C15 TaV2 [Fd-3m] by LDA => m<sub>spin</sub>(Ta) 0.00 Bohr magnetons, m<sub>spin</sub>(V) 0.00 Bohr magnetons